optPBE-vdW predicts that TiNiCu2 (No. 129) has a calculated bandgap energy of 0.00 eV.